4H-carborundum, iridium-on-silicon substitution, 4H polytype, charge -2, spin 3/2, on the hexagonal site of Si, about C3v symmetry, nucleus: Ir with 4 C at 2.06 to 2.08 Å, part of the defect and with the most spin; HSE06 (remark: transition-metal guests' couplings missed their lab check; much of the isotropic part may be the PAW potential's error; the PAW potential made test molecules' isotropic parts too large; the orbital term is left out, and may be large; the isotropic part lacks core polarization; in a test radical the isotropic part was over 25% off the all-electron value); ¹⁹³Ir isotropic hyperfine parameter a: -28.6 MHz
amorphous In-Ga-Zn oxide (In:Ga:Zn = 1:4:1), H atom (neighbours Zn at 1.71 Å (which has 3 O), Zn at 1.79 Å (4 O), In at 2.32 Å (5 O); nearest O at 2.61 and 2.64 Å) at an O vacancy holding one H (charge +1; as H on metal; the missing O was bonded to 1 In, 1 Ga and 2 Zn; nearest metals Zn at 1.9 Å, Zn at 1.9 Å, In at 2.2 Å, Ga at 2.5 Å and Ga at 3.6 Å); HSE06 on r²SCAN geometries (remark: such values missed their lab check, which had only other elements; a learned potential made the glass); C_Q (e²qQ/h) of ²H: -0.040 MHz; asymmetry parameter η of the electric field gradient tensor: 0.38
clean Mo(110) single-crystal surface, ordered monolayer of the carboxylic acid C12H25NO2 (R-COOH → RCOO* + ½ H2, R = 11-aminoundecyl), surface density 4.09 molecules per nm², 2 in each cell; rev-vdW-DF2 (remark: this kind of calculation missed its lab check; a carboxylate has bent over, and binds through its carbon too); monolayer thickness d between the uppermost atoms of the uncoated substrate and of the molecules, neglecting H: 12.4 angstrom
Ru(CH3)Cl3 adsorbate on the Al/Ru-terminated RuAl(110) facet; r²SCAN+rVV10//rev-vdW-DF2 (remark: the same calculation in rev-vdW-DF2 missed its lab check; the slab's lower magnetic state isn't used); formation energy referenced to solid Ru and gas-phase CH4, HCl and H2: -2.85 eV
cubic boron nitride, vanadium-on-boron substitution, charge 0, spin 1, about Td symmetry, nucleus: N with 3 B at 1.52 Å and 1 V at 1.83 Å, 1.83 Å from the atom with the most spin, mean of 4 alike; HSE06; ¹⁴N A-tensor eigenvalue of smallest magnitude: -3.32 MHz; ¹⁴N principal hyperfine coupling constant (middle by magnitude): -3.32 MHz; principal ¹⁴N hyperfine coupling constant of largest magnitude: -4.25 MHz; core-polarization correction to the ¹⁴N Fermi-contact hyperfine coupling: 0.55 MHz
amorphous InGaZnO4 (cooled at 3 K/ps), O atom (bonded to 2 In and 1 Zn; 2.94 Å from the defect) at an O vacancy with one H 2.4 Å away (charge -1; as H on metal; the missing O was bonded to 2 Ga and 1 Zn; the metals nearest to the vacant site are Zn at 1.4 Å, Ga at 1.4 Å, Ga at 2.0 Å, Zn at 3.4 Å and Zn at 3.7 Å); LAK on r²SCAN geometries (remark: such values missed their lab check; a learned potential made the glass; it may ionize in a larger cell; metals trap two of the electrons, and in HSE06 such forms are almost never as stable as charge +1); ¹⁷O quadrupolar coupling constant C_Q: 5.59 MHz
gas-phase abstraction from SiH3N(CH3)2 by NH2 to form SiH3N(CH2)(CH3) and NH3; transition-state theory with Eckart tunneling on PBE0-D3(BJ)//ωB97X-D3(BJ); log10 of the high-pressure-limit rate constant (cm³ molecule⁻¹ s⁻¹) at 100 °C: -13.0; log10 of the high-pressure-limit rate constant (cm³ molecule⁻¹ s⁻¹) at 200 °C: -13.0; log10 of the high-pressure-limit rate constant (cm³ molecule⁻¹ s⁻¹) at 300 °C: -13.0; log10 of the high-pressure-limit rate constant (cm³ molecule⁻¹ s⁻¹) at 400 °C: -12.9
pristine (-111) facet of m-ZrO2, O atom (bonded to O, and to O of the surface) of intact adsorbed O3, θ = 0.75 nm⁻²; HSE06 ΔSCF on r²SCAN+rVV10 geometries (remark: not checked against measurements; less sure, as electrons probably drifted into a level that the hole pulls down); BE(O 1s) − BE(O 1s, O bonded to O in O3 gas): -1.59 eV
amorphous InGaZnO_x (In/Ga/Zn molar ratio 10/1/1), O atom (bonded to 2 In, 1 Ga and 1 Zn; 3.59 Å from the defect) at an O vacancy (charge 0; the missing O was bonded to 2 In and 1 Ga; nearest metals Ga at 1.5 Å, In at 1.6 Å, In at 2.3 Å, In at 3.2 Å and In at 3.5 Å); LAK on r²SCAN geometries (remark: such values missed their lab check; a learned potential made the glass); ¹⁷O quadrupolar coupling constant C_Q: 3.39 MHz
breaking of the In-O bond in a cluster model of In2O3, InF2(H2O)-OIn(OH)2(H2O), on reaction with H3PO4 in the aqueous phase, plus 3 explicit H2O, etchant conc. 1 M, route beginning with attachment of the incoming group to the metal; PBE0-D3(BJ)/SMD//B3LYP-D4 (remark: this method missed its lab check; includes the metal's uptake of water; the metal may hold too few waters; forms with a further bridge, which can be much lower, were left out); Gibbs free energy of the reactant complex relative to the separated reactants at 25 °C: -94.6 kJ/mol; activation free energy from the separated reactants to the first transition state (In–O bond formation) at 25 °C: -77.8 kJ/mol; Gibbs energy with respect to the infinitely separated reactants of the intermediate with the bond intact and a new group other than water coordinated to the metal at 25 °C: -104.0 kJ/mol; ΔG_TS2 (In-O breaking + H transfer, T = 25 °C, relative to the free reactants): -75.9 kJ/mol; Gibbs free energy of the product complex relative to the separated reactants at 25 °C: -87.2 kJ/mol
Ge dangling bond backed by two Si and one Ge near the interface of SiO2 on relaxed Si0.25Ge0.75(001), 0.9 Å into the Si0.25Ge0.75 from interface 1, total charge 0, reaction: Ge-H + H′2 → Ge-H′ + HH′; HSE06 + transition-state theory with a kT/h prefactor (remark: one path at one site in one model; the products have a lower arrangement; this method missed its lab check); log10(k_reverse [s⁻¹]) at 125 °C, incl. ZPE: -15.1; log10(k_reverse [s⁻¹]) at 400 °C, incl. ZPE: -3.4
cubic gallium(III) arsenide in F-43m, Ni_i at the As core of the perfect 60° dislocation, Burgers vector 1/2⟨110⟩, line along ⟨110⟩, glide plane (111), core structure: glide set, with a 5/7 ring and a single period, one defect per 16.0 Å of line; r2SCAN (remark: this method missed its lab check in Si); binding energy to the dislocation (positive = attractive) at a Fermi level 0.16 eV above the VBM: 1.31 eV; binding energy to the dislocation (positive = attractive) at a Fermi level 0.72 eV above the VBM: 1.22 eV
diamond cubic elemental silicon in Fd-3m, calcium interstitial, charge 0, spin 1, about C3v symmetry, nucleus: Si with 4 Si at 2.31 to 2.49 Å and 1 Ca at 2.56 Å, 2.56 Å from the atom with the most spin, mean of 3 alike; HSE06 (remark: probably depends on the cell's size; the isotropic part lacks core polarization); Fermi-contact hyperfine coupling a for silicon-29: -45.9 MHz; ²⁹Si dipolar hyperfine coupling T (A∥ = a_iso + 2T): -1.00 MHz
polar orthorhombic (Pca21) HfO2 with Si on 6.25% of the cation sites and Sn on 6.25% of the cation sites, σ = 0, single SQS configuration, Hf28Si2Sn2O64; PBEsol (remark: not checked against measurements; the polar phase is strongly distorted); lattice constant a: 5.304 angstrom; lattice constant b: 4.987 angstrom; c-axis length: 5.033 angstrom
α-aluminium oxide, calcium–magnesium complex (Ca_Al–Mg_Al), charge -1, spin 1/2, about C1 symmetry, nucleus: Al with 6 O at 1.85 to 1.98 Å, 2.8 Å from the atom with the most spin; DD-PBE0 on HSE06 geometries; ²⁷Al nuclear quadrupole coupling constant (NQCC): -2.08 MHz; integrated spin magnetization in the atom's Voronoi volume: -0.005 electrons
orthorhombic molybdenum mononitride in Pnma, rhenium-on-molybdenum substitution; r2SCAN (remark: not checked against measurements; the perfect host can distort, which makes this less sure); solution energy of Re relative to bulk Re and bulk Mo: 1.30 eV